Simulation summary

With transition-state theory on HSE06-D3(BJ)//r2SCAN+rVV10, we obtain for the etch step F2(g) → F (on a further Si) + F (on its neighbour Ge and a further Si), with the surface's Ge-Si parted (the first reaction of F2 near the Si-Ge back bond of (*Ge)(*Si)SiF2; once the site has reacted with 1 F2; Ge in place of one of the site's Si neighbours) on mono-F-terminated Si(100)-(2×1) (one F bonded to each dimer atom) (surface area of 1.18 nm² per cell) (remark: r2SCAN+rVV10 missed its lab check on barriers; another bond may react more easily; the saddle may be that of another motion) a log10 of the gas-surface reaction rate per open site in s⁻¹ at 1 Torr and 25 °C, gas phase as the initial state of 2.7, a log10 of the gas-surface reaction rate per open site in s⁻¹ at 1 Torr and 250 °C, gas phase as the initial state of 3.1 and a log10 of the gas-surface reaction rate per open site in s⁻¹ at 1 Torr and 600 °C, gas phase as the initial state of 3.4. With transition-state theory on HSE06-D3(BJ)//r2SCAN+rVV10, we obtain for the reaction O-H* + SiH4 → O-SiH3* + H2 (first ligand exchange) on amorphous SiO2 with 4.1 OH groups per square nanometer (A = 1.45 nm² per surface cell) (remark: r2SCAN+rVV10 missed its lab check on barriers; one patch of a glass that a learned potential made) a common logarithm of the barrier-crossing frequency per free site, in s⁻¹, from the gas at 1 Torr and 100 °C of -13.3, a common logarithm of the barrier-crossing frequency per free site, in s⁻¹, from the gas at 1 Torr and 200 °C of -10.1, a common logarithm of the barrier-crossing frequency per free site, in s⁻¹, from the gas at 1 Torr and 300 °C of -8.0, a common logarithm of the barrier-crossing frequency per free site, in s⁻¹, from the gas at 1 Torr and 400 °C of -6.5, a lg(k/s⁻¹), adsorbed state → TS, at 100 °C of -9.0 and a lg(k/s⁻¹), adsorbed state → TS, at 200 °C of -4.8. Calculations on the etch step (*Si)SiF3 + HF(g) → *SiH + SiF4(g) (HF breaking the last Si-Si back bond; once the site has reacted with 2 HF) on Si0.5Ge0.5(100)-(2×1) surface, each dimer atom capped by one H (site with one Si initially bonded to three F (1.58, 1.59, 1.59 Å) and one Si (2.33 Å), cell area 1.22 nm²) with transition-state theory on ωB97M-V//r2SCAN+rVV10 (remark: r2SCAN+rVV10 missed its lab check on barriers; one random arrangement of the alloy) yield a log10 of the gas-surface reaction rate per open site in s⁻¹ at 1 Torr and 25 °C, gas phase as the initial state of -20.6, a log10 of the gas-surface reaction rate per open site in s⁻¹ at 1 Torr and 250 °C, gas phase as the initial state of -10.7, a log10 of the gas-surface reaction rate per open site in s⁻¹ at 1 Torr and 600 °C, gas phase as the initial state of -5.3, a log10 of the rate coefficient in s⁻¹ for crossing the activation barrier from the adsorbed state, 25 °C of -15.2 and a log10 of the rate coefficient in s⁻¹ for crossing the activation barrier from the adsorbed state, 250 °C of -3.7. Calculations on the reaction Si2H6(g) → SiH3* + SiH3* (dissociative adsorption) at the two atoms of one dimer (bare Ge and bare Ge) on otherwise H-covered Ge(001)-2×1 (2.56 nm² cell) with transition-state theory on RPBE//r2SCAN+rVV10 (remark: r2SCAN+rVV10 missed its lab check on barriers) yield a common logarithm of the barrier-crossing frequency per free site, in s⁻¹, from the gas at 1 Torr and 300 °C of -6.3, a common logarithm of the barrier-crossing frequency per free site, in s⁻¹, from the gas at 1 Torr and 400 °C of -5.2 and a common logarithm of the barrier-crossing frequency per free site, in s⁻¹, from the gas at 1 Torr and 500 °C of -4.3.